First-principles data

At the PBEsol ΔSCF on r²SCAN geometries level, P on N's site next to interstitial N in wurtzite GaN [P63mc] (charge +1, atom: P with 2 N at 1.74 to 1.78 Å and 4 Ga at 2.11 to 2.67 Å, part of the defect) (remark: such values missed their lab check, which had only other elements) shows a core-level P 2p binding-energy shift (relative to P on Ga's site at charge +2) of -3.72 eV.

According to HSE06 ΔSCF on r²SCAN geometries, an interstitial hydrogen atom in zinc-blende gallium phosphide [F-43m] (charge -1, atom: P with 4 Ga at 2.35 to 2.68 Å, 4.4 Å from the defect) (remark: such values missed their lab check, which had only other elements) has a core-level P 2p binding-energy shift (relative to the perfect crystal) of -0.70 eV.

According to HSE06 ΔSCF on r²SCAN geometries, a vacancy of P next to interstitial H in zinc-blende InP [F-43m] (charge 0, atom: P with 4 In at 2.57 to 2.60 Å, 4.0 Å from the defect) (remark: such values missed their lab check, which had only other elements; one k-point can split like atoms by about 0.3 eV) has a core-level P 2p binding-energy shift (relative to the perfect crystal) of 0.13 eV.

At the r²SCAN ΔSCF level, a defect pair of phosphorus on a lattice site and carbon on a lattice site in diamond-cubic germanium [Fd-3m] (at the measured lattice, charge -1, atom: P with 3 Ge at 2.36 to 2.37 Å, part of the defect) (remark: such values missed their lab check, which had only other elements; one k-point can split like atoms by about 0.3 eV) shows a core-level P 2p binding-energy shift (relative to P on Ge's site at charge +1) of -1.42 eV, an initial-state part of the P 2p shift (relative to P on Ge's site at charge +1) of -1.52 eV and a final-state (screening) part of the P 2p shift (relative to P on Ge's site at charge +1) of 0.10 eV.